1. Ti2AlN [P63/mmc], Bi substituting for Ti, 1 in 16: DFT (PBEsol) substitution energy 5.23 eV
2. NiAs-type AlAs [P63/mmc], S substituting for As, 8.33% S: N12 density of states within about 0.4 eV of the Fermi level 0.141 states/eV per atom
3. SrLaIr₂Ga₂ [P3̄m1]: DFT (PBEsol) bulk modulus 84 GPa
4. α-strontium metatantalate, substitutional Re impurity at the Ta site, 1 in 8: DSH (remark: doubtful: differences from other cells or methods may come from unequal k-meshes, smearings or other settings) largest spin moment on one atom 1.124 μB
5. ZnMn₂Te₄ [I4₁/amd], substitutional Cd impurity at the Zn site, 1 in 4: DFT (PBEsol) density of states within about 0.4 eV of the Fermi level 0.675 states/eV per atom, spin polarisation near the Fermi level -1.76 %, net spin moment of the cell 30.05 μB, largest spin moment on one atom 3.707 μB
6. In₅Ga₂As₂Sb₅ [Cm], substitutional Ge impurity at the In site (site 3 of 5), 1 in 15: rMS-RPBEl density of states within about 0.4 eV of the Fermi level 0.110 states/eV per atom
7. Ga₃Al₂P₃Sb₂ [R3m], substitutional S impurity at the Sb site (next to 4 Ga), 1 in 8: DFT (PBEsol) density of states within about 0.4 eV of the Fermi level 0.164 states/eV per atom
8. CdCoOS(101) surface [P4/nmm], 10.2 Å film: DFT (r2SCAN) largest spin moment on one atom 2.562 μB
9. SnSi6C [Cm], (010) surface, 5.5 Å film: HSEsol ionization potential 5.15 eV
10. Ti₅Mn₄Cu(110) surface [P4/mmm], 4.2 Å film: PBEsol+DMFT largest lasting moment of a d shell in the paramagnet 1.515 μB, largest instantaneous moment of a d shell 2.448 μB, mass enhancement of the quasiparticles 2.080
11. Mg4IrPtIn2 [P-6m2]: DFT (PBEsol) bulk modulus 92 GPa
12. Ni₈Ga₂Sb(001) surface [C2/m], 10.9 Å film: HSEsol density of states within about 0.2 eV of the Fermi level 0.465 states/eV per atom
13. TaMoIr₂Co₄ [Amm2], neutral vacancy on the Ir sublattice, 32-atom cell: DFT (PBEsol) density of states within about 0.4 eV of the Fermi level 0.877 states/eV per atom, largest spin moment on one atom 0.436 μB
14. Cs₂NaLiTeSe [I2₁2₁2₁]: BEEF-vdW formation energy -1.10 eV/atom
15. MgY₂Sc [P4mm], neutral Mg interstitial, 32-atom cell: OFR2 density of states within about 0.4 eV of the Fermi level 1.325 states/eV per atom
16. HfTi₂N₂(100) surface [Immm], 7.7 Å film: DFT (r2SCAN) surface energy 3.04 J/m2
17. SrCa3Pt2Cu2Al8 [Cm]: BEEF-vdW (remark: doubtful: it includes the strain energy of another functional's geometry) formation energy -0.53 eV/atom
18. AgIn4 [I4/m], (110) surface, 4.9 Å film: optB88-vdW (remark: doubtful: it includes the strain energy of another functional's geometry) surface energy 0.43 J/m2
19. Fe₄CoAl [P4/mmm]: DFT (r2SCAN) volume 11.9 Å³/atom
20. Ag₂HgSiSe₃Te(010) surface [Cm], 16.7 Å film: vdW-DF2 ionization potential 5.73 eV
21. In₂GeSiO₇ [Cm], substitutional Pb impurity at the In site, 1 in 6: r2SCAN+rVV10 (remark: doubtful: it includes the strain energy of another functional's geometry) substitution energy 2.50 eV
22. Ba₂SeH₂ [I4/mmm]: PET-MAD-S 1.6+D3(BJ) (machine-learned potential) bulk modulus 35 GPa
23. TiTaCu(100) surface [P4/nmm], 6.4 Å film: hybrid DFT (HSE06) work function 3.56 eV
24. MgYAu₄Zn₂(112̄0) surface [R3̄m], 9.0 Å film: DFT (r2SCAN) surface energy 1.06 J/m2